Calculated properties

Calculations on half-Heusler ScPdSb (No. 216) with GGA-PBE (remark: doubtful: the gap is so narrow that the bands may be inverted) yield a hole mass (harmonic mean over directions) of 0.293 m_e.
Calculations on GdCo4Sn4Ge2 (No. 42) with PBE+U yield a lattice constant a of 9.058 Å, a lattice constant b of 9.084 Å and a lattice constant c of 9.593 Å.
With MS2, we obtain for NaTaS3 (R3m) (at 2 GPa) a volume of 22 Å³ per atom.
With GGA-PBEsol, we obtain for hexagonal close-packed lutecium (biaxially strained by +2% in the (0001) plane) a density of states within about 0.2 eV of the Fermi level of 1.580 states/eV per atom, a mean Fermi velocity of 3.342 10⁵ m/s, an energy relative to the unstrained cell of 7.274 meV/atom and a mean in-plane stress, positive in tension of 2.241 GPa.